| compound | system | method | remark | q$_{Bader}$(attacked Si) [e] | Bader charge on the leaving O atom [e] | atoms-in-molecules (AIM) net charge of the molecule's bromine [e] | Bader charge q(H) of the transferred atom [e] |
|---|---|---|---|---|---|---|---|
| amorphous SiOₓ with x = 1.75 (modelled as Si40O70) | reaction Si-O + HBr → Si-Br + H-O of one molecule with one Si-O bond, at one 1.65 Å bond picked for a low transition state, with the attacked Si bonded to 3 O and 1 Si, and the leaving O to 2 Si at an angle of 135° to the bond, at the transition state | r²SCAN+rVV10 | the glass is a bond-switching model | 2.14 | -1.48 | -0.63 | 0.64 |